Calculated properties

FeSiO3 in P-1 was studied in r2SCAN+U, where its magnetization M equals 0.0 μB/atom.
orthorhombic Mg1 N4 Ti1 V2 in Pnnm was studied in r2SCAN, where its magnetization M equals 0.0 μB/atom.
Within r2SCAN, CsFeNiSb2 in Pmma is found to have a magnetization M of 0.0 μB/atom.
Within r2SCAN, monoclinic Ba1 Mn3 O6 in C2/m is found to have a magnetization M of 0.4 μB/atom.
rhombohedral K1 O2 Ta1 in R$\bar{3}$m was studied in r2SCAN+rVV10, where its magnetization M equals 0.0 μB/atom.
Within PBE, orthorhombic As1 Ni1 V1 in Pnma is found to have a magnetization M of 0.0 μB/atom.
Within r2SCAN+U, tetragonal Co2 O5 P1 in I4$_1$/amd is found to have a magnetization M of 0.0 μB/atom.
Within r2SCAN, hexagonal Cl13 Cs1 Sn3 Zn3 in P6$_3$ is found to have a magnetization M of 0.0 μB/atom.